Q: What does DFT-PBEsol give for PtRuTiHfSb2 (space group Cc)?
A: The formation energy is -0.78 eV atom⁻¹.

Q: What does DFT-PBEsol give for AgLu2AsSe2 (space group I-4m2)?
A: The formation energy is -0.92 eV atom⁻¹.

Task: estimate the DFT (r2SCAN) result for FeNi$_7$ (space group Fm$\bar{3}$m).
Answer: formation energy -0.05 eV atom⁻¹

Q: What does revTPSS give for Sb$_3$GaS$_4$Te$_2$ (space group Cm) (remark: doubtful: it includes the strain energy of another functional's geometry)?
A: The formation energy is -0.13 eV atom⁻¹.

Task: estimate the r2SCAN+rVV10 result for Hg$_4$SiGe$_3$Te$_4$ (space group P3m1).
Answer: formation energy 0.06 eV atom⁻¹

Q: What does PET-OMat-S (machine-learned potential) give for Zn2CdSeTeS (space group Cm)?
A: The formation energy is -0.58 eV atom⁻¹.

Task: estimate the rev-vdW-DF2 result for Ti$_2$ZnGe (space group I4/mmm).
Answer: formation energy -0.43 eV atom⁻¹

Task: estimate the DFT (LDA) result for Cd$_6$TeSe$_5$ (space group Cm) (remark: doubtful: it includes the strain energy of another functional's geometry).
Answer: formation energy -0.48 eV atom⁻¹

Q: What does DFT-PBEsol give for Cs$_3$CuF$_6$ (space group P$\bar{1}$)?
A: The formation energy is -2.29 eV atom⁻¹.

Q: What does DFT-PBEsol give for InSnO2 (space group R-3m)?
A: The formation energy is -1.30 eV atom⁻¹.

Q: What does DFT-PBEsol give for SrCaTi$_2$F$_{10}$ (space group C2)?
A: The formation energy is -3.58 eV atom⁻¹.

Task: estimate the DFT (LDA) result for BaCaAsBr (space group R$\bar{3}$m).
Answer: formation energy -1.83 eV atom⁻¹

Task: estimate the DFT (r2SCAN) result for Cd$_2$Pb$_2$BiAs$_3$ (space group C2).
Answer: formation energy -0.02 eV atom⁻¹

Q: What does hybrid DFT (HSE06) give for SnF$_3$ (space group Fm$\bar{3}$m) (remark: doubtful: it includes the strain energy of another functional's geometry)?
A: The formation energy is -2.49 eV atom⁻¹.

Task: estimate the DFT-PBEsol result for Ga$_3$AlP$_3$N (space group R3m).
Answer: formation energy -0.39 eV atom⁻¹

Task: estimate the DFT (r2SCAN) result for Ti2SSe3 (space group Pm) (remark: doubtful: it includes the strain energy of another functional's geometry).
Answer: formation energy -1.36 eV atom⁻¹

Task: estimate the DFT (r2SCAN) result for MoB$_2$ (space group I4$_1$/amd).
Answer: formation energy -0.28 eV atom⁻¹
When MoB2 (phase not stated) is measured, the formation enthalpy is -23 kcal/mol (298 K).

Task: estimate the DFT-PBEsol result for Ba2AuSb (space group Fm-3m).
Answer: formation energy -0.90 eV atom⁻¹

Task: estimate the rev-vdW-DF2 result for TiCu$_2$Al$_2$ (space group I4/mmm).
Answer: formation energy -0.15 eV atom⁻¹

Task: estimate the DFT (LDA) result for In$_3$Al$_2$P$_3$Sb$_2$ (space group R3m) (remark: doubtful: it includes the strain energy of another functional's geometry).
Answer: formation energy -0.18 eV atom⁻¹

Q: What does DFT (r2SCAN) give for SnHfSi$_2$O$_8$ (space group Cmmm)?
A: The formation energy is -2.67 eV atom⁻¹.

Task: estimate the OFR2 result for YPd2Ge2 (space group I4/mmm).
Answer: formation energy -0.82 eV atom⁻¹

Q: What does DFT (LDA) give for RbAuS$_2$ (space group Pmmm)?
A: The formation energy is -0.66 eV atom⁻¹.

Task: estimate the SevenNet-0 (machine-learned potential) result for Sr$_5$Ca$_3$Ru$_2$N$_8$ (space group P1).
Answer: formation energy -0.56 eV atom⁻¹